DFT results

[optB88-vdW] Cs₂Rb₃CuSb₂ [R3m]: mixing energy relative to Cs₅CuSb₂ and Rb₅CuSb₂ in the R3̄m structure = -13.05 meV atom⁻¹